Calculated properties

Task: estimate the r²SCAN result for HgO [Pm-3m].
Answer: density 13.45 g/cm³, mean distance to the nearest neighbour 2.590 Å, lattice constant a 2.991 Å and mean distance from the Hg site to its 8 nearest neighbours 2.590 Å
In experiments on HgO (montroydite, orthorhombic, Pnma), the density is 11.14 g/cm³.